Simulation summary

crystal, case, functional, remark, result
gas-phase reaction BMe2(NHEt) → BMe2(NH2) + C2H4, -, PBE0-D3(BJ), -, imaginary frequency of the transition state (absolute value) 1005 cm-1; C-H distance of the breaking bond at the TS 1.821 Å; N-C distance of the breaking bond at the TS 1.655 Å; RTS(N-H) for bond formation 1.106 Å
the gas-phase reaction W(OMe)6 + NH3 → W(NH2)(OMe)5 + MeOH, -, PBE0-D3(BJ), -, imaginary frequency of the transition state (absolute value) 663 cm-1; N-H distance of the breaking bond at the TS 1.324 Å; W-O distance of the breaking bond at the TS 2.288 Å; RTS(O-H) for bond formation 1.130 Å; RTS(W-N) for bond formation 2.171 Å
gas-phase reaction TiCp2(OiPr)2 → TiCp2(OH)(OiPr) + propene, -, PBE0-D3(BJ), -, imaginary frequency of the transition state (absolute value) 1146 cm-1; C-H distance of the breaking bond at the TS 1.636 Å; O-C distance of the breaking bond at the TS 1.610 Å; RTS(O-H) for bond formation 1.089 Å
gas-phase reaction In(NEtMe)3 + H2O → In(NEtMe)2(OH) + HNEtMe, -, PBE0-D3(BJ), -, imaginary frequency of the transition state (absolute value) 547 cm-1; O-H distance of the breaking bond at the TS 1.122 Å; In-N distance of the breaking bond at the TS 2.162 Å; RTS(N-H) for bond formation 1.429 Å; RTS(In-O) for bond formation 2.280 Å
gas-phase reaction SiHCl3 + H2O → SiCl3(OH) + H2, -, PBE0-D3(BJ), -, "imaginary frequency of the transition state (absolute value) 1361 cm-1; O-H distance of the breaking bond at the TS 1.142 Å; Si-H distance of the breaking bond at the TS 1.677 Å; d‡(H···H), forming bond 1.120 Å; RTS(Si-O) for bond formation 1.796 Å"
gas-phase reaction GeEt4 + NH3 → GeEt3(NH2) + C2H6, -, PBE0-D3(BJ), -, imaginary frequency of the transition state (absolute value) 567 cm-1; N-H distance of the breaking bond at the TS 1.096 Å; Ge-C distance of the breaking bond at the TS 2.602 Å; RTS(C-H) for bond formation 1.705 Å; RTS(Ge-N) for bond formation 2.052 Å
gas-phase reaction Sn(NEtMe)2 → Sn(NHMe)(NEtMe) + C2H4, -, PBE0-D3(BJ), -, imaginary frequency of the transition state (absolute value) 1096 cm-1; C-H distance of the breaking bond at the TS 1.686 Å; N-C distance of the breaking bond at the TS 1.529 Å; RTS(N-H) for bond formation 1.159 Å
gas-phase reaction Ti(NEt2)4 + H2O → Ti(NEt2)3(OH) + HNEt2, -, PBE0-D3(BJ), -, imaginary frequency of the transition state (absolute value) 580 cm-1; O-H distance of the breaking bond at the TS 1.122 Å; Ti-N distance of the breaking bond at the TS 2.138 Å; RTS(N-H) for bond formation 1.383 Å; RTS(Ti-O) for bond formation 2.296 Å
gas-phase reaction Sn(OiPr)2 → SnH(OiPr) + Me2CO, -, PBE0-D3(BJ), -, imaginary frequency of the transition state (absolute value) 483 cm-1; C-H distance of the breaking bond at the TS 1.832 Å; Sn-O distance of the breaking bond at the TS 2.241 Å; RTS(Sn-H) for bond formation 1.854 Å
gas-phase reaction Sc(Me-amd)Cp2 → Sc(CH3NC(CH2)NCH3)Cp + CpH, "Me-amd: N,N'-dimethylacetamidinate", PBE0-D3(BJ), -, imaginary frequency of the transition state (magnitude) 667 cm-1; length of the breaking C-H bond in the transition state 1.688 Å; length of the breaking Sc-C bond in the transition state 3.131 Å; r(C···H) of the newly forming bond in the transition structure 1.262 Å
gas-phase reaction B(NEt2)3 → BH(NEt2)2 + EtN=CHMe, -, PBE0-D3(BJ), -, imaginary frequency of the transition state (absolute value) 528 cm-1; C-H distance of the breaking bond at the TS 1.784 Å; B-N distance of the breaking bond at the TS 1.729 Å; RTS(B-H) for bond formation 1.308 Å
the gas-phase reaction TaEt5 → TaHEt4 + C2H4, -, ωB97M-V, -, imaginary frequency of the transition state (absolute value) 76 cm-1; C-H distance of the breaking bond at the TS 2.056 Å; Ta-C distance of the breaking bond at the TS 2.631 Å; RTS(Ta-H) for bond formation 1.784 Å
gas-phase reaction Pd(iPr-amd)2 + H2O → Pd(OH)(iPr-amd) + HiPr-amd, "iPr-amd: N,N'-diisopropylacetamidinato", PBE0-D3(BJ), -, imaginary frequency of the transition state (absolute value) 145 cm-1; O-H distance of the breaking bond at the TS 0.996 Å; Pd-N distance of the breaking bond at the TS 2.542 Å; RTS(N-H) for bond formation 1.708 Å; RTS(Pd-O) for bond formation 2.546 Å
gas-phase reaction Zn(NEt2)2 + H2O → Zn(NEt2)(OH) + HNEt2, -, PBE0-D3(BJ), -, imaginary frequency of the transition state (absolute value) 885 cm-1; O-H distance of the breaking bond at the TS 1.154 Å; Zn-N distance of the breaking bond at the TS 1.959 Å; RTS(N-H) for bond formation 1.377 Å; RTS(Zn-O) for bond formation 2.091 Å
gas-phase reaction GaEt3 → GaHEt2 + C2H4, -, PBE0-D3(BJ), -, imaginary frequency of the transition state (absolute value) 720 cm-1; C-H distance of the breaking bond at the TS 1.704 Å; Ga-C distance of the breaking bond at the TS 2.174 Å; RTS(Ga-H) for bond formation 1.677 Å
the gas-phase reaction SiMe3(NMe2) + HF → SiMe3F + HNMe2, -, PBE0-D3(BJ), -, imaginary frequency of the transition state (absolute value) 252 cm-1; F-H distance of the breaking bond at the TS 1.391 Å; Si-N distance of the breaking bond at the TS 1.894 Å; RTS(N-H) for bond formation 1.093 Å; RTS(Si-F) for bond formation 2.254 Å
gas-phase reaction GeCl3(OEt) → GeCl3(OH) + C2H4, -, PBE0-D3(BJ), -, imaginary frequency of the transition state (absolute value) 1552 cm-1; C-H distance of the breaking bond at the TS 1.292 Å; O-C distance of the breaking bond at the TS 2.061 Å; RTS(O-H) for bond formation 1.393 Å
the gas-phase reaction GeCl3(OtBu) → GeCl3(OH) + Me2C=CH2, -, PBE0-D3(BJ), -, imaginary frequency of the transition state (absolute value) 963 cm-1; C-H distance of the breaking bond at the TS 1.209 Å; O-C distance of the breaking bond at the TS 2.320 Å; RTS(O-H) for bond formation 1.511 Å
the gas-phase reaction Pb(OiPr)4 → Pb(OH)(OiPr)3 + propene, -, ωB97M-V, -, imaginary frequency of the transition state (absolute value) 1820 cm-1; C-H distance of the breaking bond at the TS 1.344 Å; O-C distance of the breaking bond at the TS 1.980 Å; RTS(O-H) for bond formation 1.303 Å
gas-phase reaction MoOBr4 + NH3 → MoOBr3(NH2) + HBr, -, ωB97M-V, the program warned about an electronic state, imaginary frequency of the transition state (absolute value) 72 cm-1; N-H distance of the breaking bond at the TS 1.135 Å; Mo-Br distance of the breaking bond at the TS 3.853 Å; RTS(Br-H) for bond formation 1.877 Å; RTS(Mo-N) for bond formation 2.157 Å
gas-phase reaction S(OMe)2 → SH(OMe) + HCHO, -, PBE0-D3(BJ), -, imaginary frequency of the transition state (absolute value) 819 cm-1; C-H distance of the breaking bond at the TS 1.945 Å; S-O distance of the breaking bond at the TS 1.616 Å; RTS(S-H) for bond formation 1.448 Å
gas-phase reaction TiCp2Cl2 + NH3 → TiCpCl2(NH2) + CpH, -, PBE0-D3(BJ), -, imaginary frequency of the transition state (absolute value) 960 cm-1; N-H distance of the breaking bond at the TS 1.239 Å; Ti-C distance of the breaking bond at the TS 4.122 Å; RTS(C-H) for bond formation 1.497 Å; RTS(Ti-N) for bond formation 1.986 Å
gas-phase reaction In(OtBu)3 + NH3 → In(NH2)(OtBu)2 + tBuOH, -, PBE0-D3(BJ), -, imaginary frequency of the transition state (absolute value) 1097 cm-1; N-H distance of the breaking bond at the TS 1.335 Å; In-O distance of the breaking bond at the TS 2.186 Å; RTS(O-H) for bond formation 1.188 Å; RTS(In-N) for bond formation 2.159 Å
the gas-phase reaction Cr(hfac)3 + H2O → Cr(OH)(hfac)2 + Hhfac, hfac: hexafluoroacetylacetonato, PBE0-D3(BJ), -, imaginary frequency of the transition state (absolute value) 336 cm-1; O-H distance of the breaking bond at the TS 1.518 Å; Cr-O distance of the breaking bond at the TS 2.134 Å; RTS(O-H) for bond formation 1.060 Å; RTS(Cr-O) for bond formation 1.880 Å
gas-phase reaction WO2Cl2 + SiH4 → WO2HCl + SiH3Cl, -, PBE0-D3(BJ), -, imaginary frequency of the transition state (absolute value) 285 cm-1; Si-H distance of the breaking bond at the TS 1.698 Å; W-Cl distance of the breaking bond at the TS 2.489 Å; RTS(W-H) for bond formation 1.809 Å; RTS(Cl-Si) for bond formation 2.393 Å
the gas-phase reaction TaI5 + H2S → TaI4(SH) + HI, -, PBE0-D3(BJ), -, imaginary frequency of the transition state (absolute value) 136 cm-1; S-H distance of the breaking bond at the TS 1.917 Å; Ta-I distance of the breaking bond at the TS 3.329 Å; RTS(I-H) for bond formation 1.726 Å; RTS(Ta-S) for bond formation 2.491 Å
the gas-phase reaction GaF3 + H2S → GaF2(SH) + HF, -, PBE0-D3(BJ), -, imaginary frequency of the transition state (absolute value) 824 cm-1; S-H distance of the breaking bond at the TS 1.582 Å; Ga-F distance of the breaking bond at the TS 1.909 Å; RTS(F-H) for bond formation 1.249 Å; RTS(Ga-S) for bond formation 2.333 Å
gas-phase reaction SnMe3(NEt2) → SnHMe3 + EtN=CHMe, -, PBE0-D3(BJ), -, imaginary frequency of the transition state (absolute value) 842 cm-1; C-H distance of the breaking bond at the TS 1.484 Å; Sn-N distance of the breaking bond at the TS 2.448 Å; RTS(Sn-H) for bond formation 1.952 Å
gas-phase reaction TeH(tBu) → Te + isobutane, -, PBE0-D3(BJ), -, imaginary frequency of the transition state (absolute value) 944 cm-1; Te-H distance of the breaking bond at the TS 1.697 Å; Te-C distance of the breaking bond at the TS 2.533 Å; RTS(C-H) for bond formation 1.483 Å
gas-phase reaction Zn(OEt)2 + H2S → Zn(OEt)(SH) + EtOH, -, PBE0-D3(BJ), -, imaginary frequency of the transition state (absolute value) 449 cm-1; S-H distance of the breaking bond at the TS 1.490 Å; Zn-O distance of the breaking bond at the TS 1.862 Å; RTS(O-H) for bond formation 1.422 Å; RTS(Zn-S) for bond formation 2.498 Å
gas-phase reaction Zr(vinyl)4 → ZrH(vinyl)3 + C2H2, -, ωB97M-V, -, imaginary frequency of the transition state (absolute value) 173 cm-1; C-H distance of the breaking bond at the TS 2.039 Å; Zr-C distance of the breaking bond at the TS 2.515 Å; RTS(Zr-H) for bond formation 1.867 Å
gas-phase reaction SbH2(NEtMe) → SbH2(NHMe) + C2H4, -, PBE0-D3(BJ), -, imaginary frequency of the transition state (absolute value) 1230 cm-1; C-H distance of the breaking bond at the TS 1.681 Å; N-C distance of the breaking bond at the TS 1.544 Å; RTS(N-H) for bond formation 1.159 Å